gas-phase reaction HfCpCl3 + SiF(OSiH3)3 → HfCl3F + Si(OSiH3)3(cyclo[CHCHCHCHCH]), second reactant: a molecular model of a fluoride; surface modeled: silica | transition-state theory with Eckart tunneling on PBE0-D3(BJ)//ωB97X-D3(BJ) (remark: not checked against measurements) | log10(k<sub>∞</sub>/cm³ molecule⁻¹ s⁻¹) at 100 °C: -41.1 | log10(k<sub>∞</sub>/cm³ molecule⁻¹ s⁻¹) at 200 °C: -36.1 | log10(k<sub>∞</sub>/cm³ molecule⁻¹ s⁻¹) at 300 °C: -32.8 | log10(k<sub>∞</sub>/cm³ molecule⁻¹ s⁻¹) at 400 °C: -30.4